First-principles data

crystal  space group  case  method  computed smallest direct gap [eV]
HfZrSSe3  Cm, No. 8  isolated sheet, number of layers: 1  HSE06@PBE  1.522